Computed values

According to r2SCAN, orthorhombic AuCu3 (Pmmm) has a density of states within about 0.2 eV of the Fermi level of 0.280 states/eV per atom, a mean Fermi velocity of 9.729 10⁵ m/s, a Drude plasma energy (mean over directions) of 7.983 eV and a resistivity times mean free path, ρλ (mean over directions) of 8.449 10⁻¹⁶ Ω m². At the PBEsol+SOC level, rhombohedral InVO2 (R-3m) shows a density of states within about 0.2 eV of the Fermi level of 0.822 states/eV per atom, a largest spin moment on one atom of 1.598 μB and a largest orbital moment on one atom, in size of 0.047 μB. At the mBEEF level, LaAu (Cmcm) (on the lattice of LaNi) shows a density of states within about 0.2 eV of the Fermi level of 0.586 states/eV per atom and a mean Fermi velocity of 5.292 10⁵ m/s. At the mBEEF level, 2H-NbSe2 (biaxial ε_∥ = +4.5%, (0001) plane) shows a density of states within about 0.2 eV of the Fermi level of 1.080 states/eV per atom. According to vdW-DF2, tetragonal LaAlPb (I41md) has a density of states within about 0.2 eV of the Fermi level of 0.409 states/eV per atom. At the rVV10 level, monoclinic CoPtSe4 (P2/m) (+1.5% [010] uniaxial strain) shows a density of states within about 0.2 eV of the Fermi level of 0.375 states/eV per atom, an energy relative to the unstrained cell of 1.670 meV/atom and a uniaxial stress, positive in tension of 1.777 GPa. According to r2SCAN, HfTa3Rh4 (Cm) (-0.8% biaxial strain in the (001) plane) has a density of states within about 0.2 eV of the Fermi level of 0.731 states/eV per atom. At the LDA level, Mg2ScPd2 (C2/m) shows a density of states within about 0.2 eV of the Fermi level of 0.523 states/eV per atom. According to AM05, tetragonal ScTiCu4ZnAl (P4/mmm) has a density of states within about 0.2 eV of the Fermi level of 0.368 states/eV per atom. According to vdW-DF3-opt1, cubic Zn2Si (Fm-3m) has a density of states within about 0.2 eV of the Fermi level of 0.226 states/eV per atom, a mean Fermi velocity of 10.34 10⁵ m/s, a shear modulus (Hill average) of 21.57 GPa, a Young's modulus (Hill average) of 59.39 GPa, an elastic constant C11 of 100.4 GPa and an elastic constant C12 of 70.17 GPa. At the r2SCAN level, tetragonal BaMgInSn2 (I-4m2) shows a density of states within about 0.2 eV of the Fermi level of 0.358 states/eV per atom. At the BLYP level, cubic MnFeNiGa (F-43m) shows a density of states within about 0.2 eV of the Fermi level of 0.659 states/eV per atom, a mean Fermi velocity of 1.641 10⁵ m/s, a spin polarisation near the Fermi level of 76.70 % and a largest spin moment on one atom of 2.857 μB. At the PBEsol level, rhombohedral Ba2Zn3 (R-3m) (with the lattice vectors of Ba2Au3) shows a density of states within about 0.2 eV of the Fermi level of 1.069 states/eV per atom, a Drude plasma energy (mean over directions) of 2.643 eV, a Drude plasma energy (in the basal plane) of 2.860 eV, a Drude plasma energy (along c) of 2.144 eV, a resistivity times mean free path, ρλ (mean over directions) of 22.64 10⁻¹⁶ Ω m² and a resistivity times mean free path, ρλ (in the basal plane) of 19.43 10⁻¹⁶ Ω m². At the HSE06 level, tetragonal KCsAl2Si2 (P4mm) shows a density of states within about 0.2 eV of the Fermi level of 0.078 states/eV per atom. At the r2SCAN level, cubic TiPdAuIn (F-43m) shows a density of states within about 0.2 eV of the Fermi level of 0.566 states/eV per atom, a mean Fermi velocity of 4.442 10⁵ m/s, a Drude plasma energy (mean over directions) of 4.318 eV and a resistivity times mean free path, ρλ (mean over directions) of 12.95 10⁻¹⁶ Ω m². At the SCAN level, SiGe4C (P3m1) shows a density of states within about 0.2 eV of the Fermi level of 0.074 states/eV per atom. According to r2SCAN+D3(BJ), hexagonal Hf4N2AsTe (P-6m2) has a density of states within about 0.2 eV of the Fermi level of 0.367 states/eV per atom. According to PBEsol, tetragonal AuCuIn4 (I422) has a density of states within about 0.2 eV of the Fermi level of 0.372 states/eV per atom, a Drude plasma energy (mean over directions) of 7.979 eV, a Drude plasma energy (in the basal plane) of 7.784 eV, a Drude plasma energy (along c) of 8.354 eV, a resistivity times mean free path, ρλ (mean over directions) of 9.246 10⁻¹⁶ Ω m² and a resistivity times mean free path, ρλ (in the basal plane) of 9.925 10⁻¹⁶ Ω m². At the LDA level, rhombohedral InSb3SeTe5 (R3m) shows a density of states within about 0.2 eV of the Fermi level of 0.056 states/eV per atom. At the OFR2 level, Pd2P (Fm-3m) (on the lattice of Cu2P) shows a density of states within about 0.2 eV of the Fermi level of 0.598 states/eV per atom and a mean Fermi velocity of 6.322 10⁵ m/s. According to rSCAN, rhombohedral LaFe2Al (R-3m) has a density of states within about 0.2 eV of the Fermi level of 0.691 states/eV per atom, a mean Fermi velocity of 3.245 10⁵ m/s, a spin polarisation near the Fermi level of -19.22 % and a largest spin moment on one atom of 2.390 μB. At the optB86b-vdW level, rhombohedral Ga4AlN2As3 (R3m) ((0001) plane strained biaxially by +1%, remaining dimensions unchanged) shows a density of states within about 0.2 eV of the Fermi level of 0.110 states/eV per atom. At the HISS level, tetragonal MoCu2 (P4/mmm) shows a density of states within about 0.2 eV of the Fermi level of 0.501 states/eV per atom. At the WC level, cubic NbO (Pm-3m) shows a density of states within about 0.2 eV of the Fermi level of 0.375 states/eV per atom. At the PBEsol level, TaMoVCrC2 (P4mm) (-1% uniaxial strain along [110]) shows a density of states within about 0.2 eV of the Fermi level of 0.529 states/eV per atom, an energy relative to the unstrained cell of 2.234 meV/atom and a uniaxial stress, positive in tension of -6.218 GPa. At the mBEEF level, hexagonal Zr5In (P-62m) shows a density of states within about 0.2 eV of the Fermi level of 0.795 states/eV per atom. According to r2SCAN+D3(BJ)-ATM, orthorhombic Au3SF2 (Immm) (+0.8% [100] uniaxial strain) has a density of states within about 0.2 eV of the Fermi level of 0.221 states/eV per atom, an energy relative to the unstrained cell of 0.228 meV/atom and a uniaxial stress, positive in tension of 0.538 GPa. At the LDA level, tetragonal ordered Ba2Sb0.5P0.5 (P4/mmm) (with the lattice vectors of Ba4AsP) shows a density of states within about 0.2 eV of the Fermi level of 0.699 states/eV per atom. At the AM05 level, orthorhombic RuPt (Pmma) shows a density of states within about 0.2 eV of the Fermi level of 1.571 states/eV per atom and a mean Fermi velocity of 3.023 10⁵ m/s. At the rev-vdW-DF2 level, hexagonal Zr3N (P6322) shows a density of states within about 0.2 eV of the Fermi level of 0.700 states/eV per atom. According to SCAN, tetragonal TaMo2W3 (P4/mmm) has a density of states within about 0.2 eV of the Fermi level of 0.417 states/eV per atom. At the r2SCAN level, trigonal ScLaPt2Al2 (P-3m1) (at 12 GPa) shows a density of states within about 0.2 eV of the Fermi level of 0.531 states/eV per atom.